Calculated properties

## Pb2ZrSnO6 [P4mm], -1.5% biaxial strain in the (100) plane
DFT-PBEsol results
average electron effective mass: 0.33 m0

## ReSSe [P-6m2]
PBE+D3(BJ) results
cell volume per atom: 17.7 Å3/atom

## ordered Sc0.5Ga0.5N [P3m1]
DFT-PBEsol results
frequency of the lowest Γ-point optical mode (negative values denote imaginary frequencies): 144.8 cm-1
orientationally averaged electronic relative permittivity εr,∞: 6.610

## InTe [Pm-3m]
PBE+D3(BJ) results
bulk modulus: 44 GPa
experiment: bulk modulus 90.2 GPa (8-coordinate, high-pressure phase)

## ordered ZnS0.5Se0.5 [P3m1]
DFT-PBE results
cell volume per atom: 21.9 Å3/atom

## niobium phosphide [Fm-3m]
DFT-PBEsol results
cell volume per atom: 15.8 Å3/atom

## InBGaAl2As5 [R3m], lattice fixed to that of InBGaAl2P5
DFT-PBEsol results
mean distance to the closest neighbouring atom: 2.278 Å
mean radius of the first coordination shell around the arsenic site: 2.336 Å

## SrPbGe2O6 [P4/mmm]
DFT-PBEsol results
DOS within ~0.2 eV of EF: 0.009 states/eV per atom

## tungsten disulfide, nanosheet, under an in-plane biaxial strain of -0.75%
Stillinger-Weber (force field) results
remark: without LO-TO splitting
highest-frequency Γ mode without LO–TO splitting: 486 cm-1

## MgGeSSe [R3m]
PET-MAD-S 1.6 (machine-learned potential) results
formation energy from the elements: -0.84 eV atom⁻¹

## sodium lithium aluminum sulfide NaLiAl2S4 [C2221]
DFT-r2SCAN results
remark: doubtful: it includes the strain energy of another functional's geometry
formation energy from the elements: -1.42 eV atom⁻¹

## intermetallic Sn4CuAu3 [P-3m1], under biaxial strain of -1% in the (0001) plane
AM05 results
cell volume per atom: 21.4 Å3/atom

## KCrAs2O7 [C2]
DFT-HSE06 results
maximum local spin moment: 2.868 μ_B

## Ta6CN2 [P312]
PET-MAD-S 1.6 (machine-learned potential) results
formation energy from the elements: -0.95 eV atom⁻¹

## InFeSeTe [P3m1]
DFT (LDA) results
DOS within ~0.2 eV of EF: 0.796 states/eV per atom
spin polarization ratio near the Fermi energy: -45.38 %
maximum local spin moment: 2.227 μ_B

## scandium zinc aluminum oxide ScZnAlO4 [R3m], under biaxial strain of +1% in the (0001) plane
rigid-ion Morse (force field) results
E(ε) − E(0): 1.955 meV/atom
mean in-plane stress (negative in compression): 2.873 GPa

## SbBN2 [P-62m]
r2SCAN+rVV10 results
cell volume per atom: 12.1 Å3/atom

## NaCoTiO4 [Pnma]
DFT-r2SCAN results
maximum local spin moment: 0.000 μ_B

## Ti2HfCN2 [P3m1], under biaxial strain of -1.5% in the (11-20) plane
PET-OMAD-S (machine-learned potential) results
E(ε) − E(0): 7.615 meV/atom
mean in-plane stress (negative in compression): -8.156 GPa

## NbN [P63mc]
DFT-PBE results
DOS within ~0.2 eV of EF: 0.300 states/eV per atom
mean Fermi velocity ⟨vF⟩: 3.245 10⁵ m/s

## SbSI [P21/m], -1.5% uniaxial strain along [100]
PBE+D3(BJ) results
remark: doubtful: the cells may differ in a second way, such as a distortion that only some of them made, so their differences needn't come from the stated change
minimum distance from I to its nearest neighbors: 3.116 Å
d_max from I to its first coordination shell: 3.365 Å

## Sn2CdSeTe2 [P3m1]
DFT-PBE results
frequency of the lowest Γ-point optical mode (negative values denote imaginary frequencies): 13.33 cm-1

## NaAuTe [P63/mmc], +0.5% uniaxial strain along [0001]
MACE-MPA-0 (machine-learned potential) results
E(ε) − E(0): 0.050 meV/atom
uniaxial stress (tension positive): 0.117 GPa

## ordered MoS0.5Se1.5 [P3m1]
GFN1-xTB (tight binding) results
remark: doubtful: it relaxed to a cell whose proportions differ from the given one's by over 8%
hole eff. mass (directional harmonic avg.): 1.249 m0

## Y2O2Se [I4/mmm]
HSE06@PBE results
theoretical VBM–CBM gap: 3.18 eV

## barium calcium sulfide BaCa2S3 [P-3m1], lattice fixed to that of BaSr2S3
DFT-PBEsol results
mean distance to the closest neighbouring atom: 3.012 Å
average distance from the Ca site to its 6 nearest neighbors: 2.978 Å

## Li3SeS2 [P4/mmm], 15 GPa
DFT-r2SCAN results
DOS within ~0.2 eV of EF: 0.227 states/eV per atom

## silicon diselenide [P6222]
DFT-PBEsol results
average electron effective mass: 0.16 m0

## calcium titanate [R3m], lattice fixed to that of SrTiO3
DFT-PBEsol results
mean distance to the closest neighbouring atom: 1.982 Å
average distance from the Ca site to its 12 nearest neighbors: 2.772 Å

## La2YAlO6 [R-3]
DFT-PBE results
hole eff. mass (directional harmonic avg.): 1.443 m0

## ZrSn3S4Se4 [P3m1], under biaxial strain of +2.4% in the (0001) plane
HSEsol results
theoretical minimum direct band gap: 1.394 eV

## ordered WS1.5Se0.5, nanosheet, uniaxially strained in-plane by +1%, normal to a shortest lattice vector, remaining dimensions unchanged
Stillinger-Weber (force field) results
E(ε) − E(0): 1.157 meV/atom
in-plane uniaxial stress (+ tensile, − compressive): 1.261 N/m